Q: What does GFN1-xTB (tight binding) give for B6N5Sb in Cm (remark: without LO-TO splitting)?
A: The highest Γ-point phonon frequency is 1060 cm⁻¹.